Within r2SCAN, tetragonal Lu3MgAs3Te (space group P4/nmm) (element: As) is found to have an average screening-induced shift of the arsenic 3d5/2 level of 0.39 eV.